Simulation summary

hydroxylated α-Al2O3(0001), with 15.3 bridging OH per nm², band of the O-H stretch of weakly hydrogen-bonded OH bonded to two Al (the higher in wavenumber of 2 such; one mode per cell) at the reacting site after the step O-H* + SiMe2(NMe2)2 → O-SiMe2(NMe2)* + HNMe2, 1.4 nm² cell
functional: r²SCAN+rVV10
remark: such values missed their lab check in r2SCAN+rVV10; the product may have lower forms
ν̃_harm: 3893 cm-1
harmonic wavenumber with deuterium substituted for hydrogen: 2834 cm-1

interstitial H in amorphous In-Ga oxide (In:Ga = 1:1), mean over sites
functional: r2SCAN meta-GGA
remark: a learned potential made the glass; not checked against measurements; leaves out levels buried in the valence band, so may be too shallow; some of its traps are shallow in r2SCAN, and may ionise in a larger cell
filled Kohn-Sham defect level relative to the conduction band minimum (charge -1, as a hydroxyl beside two trapped electrons): -0.48 eV

monoclinic hafnium zirconate (HfZrO4) (space group Pc), carbon–vacancy defect pair (C(O)–V(O)), polar orthorhombic phase, Hf and Zr in alternate (001) planes, charge -1, spin 1/2, on the O site with 1 Hf and 2 Zr at a mean 2.11 Å and the O site with 2 Hf and 2 Zr at a mean 2.19 Å, about C1 symmetry, nucleus: Hf with 5 O at 2.08 to 2.21 Å and 1 C at 2.12 Å, 3.93 Å from the atom with the most spin
functional: DD-PBE0 on HSE06 geometries
remark: this charge is never the stable one
∫(ρ↑ − ρ↓) dV over the atom's Voronoi cell: 0.134 electrons

reaction Ni(cyclo[C(CHCH3)CHCHCHCH])(EtCp)* → Ni(EtCp)* + cyclo[C(CHCH3)CHCHCHCH]* on Si-terminated NiSi2(111)
functional: rev-vdW-DF2
r(Ni···C) of the scissile bond in the transition structure: 2.29 angstrom
ν_imag of the transition state (magnitude, slab frozen): 82 cm-1
net QTAIM charge on the adsorbate in the transition state: -1.03 e
ZPE correction to Ea,fwd: -0.01 eV